According to HSE06 hybrid DFT, ScCaRaPO6 in F-43m, No. 216 has a m_e* of 1.16 m_0. According to r2SCAN meta-GGA, Zn4SSe2Te in R3m has a m_e* of 0.14 m_0. At the r2SCAN+rVV10 level, SnZrPtSe6 in P312, No. 149 shows a m_e* of 0.70 m_0. At the r2SCAN+D3(BJ) level, C22F14 in P21/c, No. 14 ((010) in-plane biaxial strain of -3%) shows a m_e* of 2.23 m_0.